- amorphous HfO2 with 6.7 OH per nm², C atom (in C4H10AlO; bonded to 3 H and C; one of 2 alike) of the adsorbed product of the step O-H* + AlMe2(OiPr) → O-AlMe(OiPr)* + CH4, coverage 0.84 per nm²: r2SCAN ΔSCF on r2SCAN+rVV10 geometries (remark: its lab check passed, but had no case like this; one small patch, and a learned potential made the glass; the product may have lower forms) C 1s binding energy (referenced to the vacuum level of the adsorbate-free surface, calibrated to one measured line) 289.68 eV